Computed values

When GeBi2Se2Te2 in Imm2 is calculated with PET-OMAD-S (machine-learned potential), the volume is 30.0 Å^3/atom.
We ran DFT-PBEsol on ordered Mg0.5Cd0.5Te in P3m1 (under 8 GPa pressure) and found that its calculated VBM–CBM gap is 1.76 eV.
When TiTaSiGe in Pmmm (under biaxial strain of +2% in the (001) plane, other dimensions fixed) is calculated with DFT-r2SCAN, the ⟨dNN⟩ is 2.614 Å, the minimum first-shell coordination distance d_min of Ta is 2.652 Å and the longest Ta–neighbour distance in the first coordination sphere is 3.004 Å.
We ran MACE-MPA-0 (machine-learned potential) on TiGeSiO6 in P2 (-3% biaxial strain in the (001) plane, other dimensions held) and found that its strain energy per atom is 20.88 meV/atom and its average of the two in-plane principal stresses (tension taken as positive) is -6.831 GPa.